Calculated properties

Crystal  Symmetry  Method  Mean atomic volume [Å3/atom]
In3Ga2AsSb4  Cm  GGA-PBE  32.4
cubic perovskite RbMgF<sub>3</sub>  -  GGA-PBE  14.0
cubic Ba<sub>2</sub>ZrTiO<sub>6</sub>  Fm-3m  r²SCAN  13.7
orthorhombic CsBaI<sub>3</sub>  Pnma  MACE-MPA-0 (machine-learned potential)  52.4